Computed values

HSE06 with spin–orbit coupling gives holes in Na3MoO3N in Pmn21 (remark: The holes are so heavy that they may hop rather than move in bands, which the calculation assumes) a Seebeck coefficient at 900 K and a carrier concentration of 1e+18 cm⁻³ of 899 uV/K, a Seebeck coefficient at 900 K and a carrier concentration of 1e+19 cm⁻³ of 700 uV/K, a Seebeck coefficient at 900 K and a carrier concentration of 1e+20 cm⁻³ of 502 uV/K and a Seebeck coefficient at 900 K and a carrier concentration of 1e+21 cm⁻³ of 302 uV/K.